Formula, Case, Method, min. Pb-I distance (centre to ligand) [Å], Longest Pb–I distance from the central atom to a ligand [Å], Smallest I–Pb–I bond angle [°], Largest ∠I–Pb–I [°]
gaseous PbI4⁺, "doublet, cation of: lead tetraiodide", ωB97X-D3(BJ), 2.630, 2.756, 71, 124